{"compound": "Fe2Ir2O7", "space_group": "Fd-3m", "method": "DFT-PBEsol", "remark": "not the ground state", "Debye characteristic temperature from elastic data [K]": 454.6}
{"compound": "CuAl2-type FeGe2", "system": "Mo-for-Ge substitution (Mo_Ge), substitution level 1/16", "method": "DFT-PBEsol", "density of states within about 0.4 eV of the Fermi energy [states/eV per atom]": 0.636, "spin polarization near the Fermi level [%]": -25.00, "M_tot per cell [Bohr magnetons]": 7.657, "maximum local spin moment [Bohr magnetons]": 1.311}
{"compound": "Mo2RuAl5", "space_group": "P4/mmm", "method": "DFT-PBEsol", "density of states within about 0.4 eV of the Fermi energy [states/eV per atom]": 0.725}
{"compound": "MgZrIrAl", "space_group": "F-43m", "system": "(110) slab, film 4.5 angstroms in thickness", "method": "vdW-DF-cx", "valence band maximum below the vacuum level [eV]": 3.23}
{"compound": "Rh2Au3Zn4", "space_group": "P-3m1", "system": "(10-10) slab, film 7.4 angstroms in thickness", "method": "r2SCAN+D3(BJ)+SOC", "remark": "doubtful: it includes the strain energy of another functional's geometry", "γ_surf [J/m^2]": 1.93}
{"compound": "Pd3Ge", "space_group": "I4/mcm", "system": "Ag substituting for Pd (13-fold site), 1 in 24", "method": "DFT (r2SCAN)", "density of states within about 0.4 eV of the Fermi energy [states/eV per atom]": 0.281}
{"compound": "Ba2OsBiO6", "space_group": "R-3", "system": "Cl-for-O substitution (Cl_O), substitution level 1/18", "method": "hybrid DFT (HSE06)", "remark": "not the ground state", "lattice constant a [Å]": 6.071, "c-axis length [Å]": 15.00, "mean shortest interatomic distance from the doping site [Å]": 2.348, "relative change in mean atomic volume [%]": 4.136}
{"compound": "ZrPtSi2", "space_group": "Cmcm", "system": "(001) slab, film 3.9 angstroms in thickness", "method": "MACE-MPA-0 (machine-learned potential)", "γ_surf [J/m^2]": 1.43}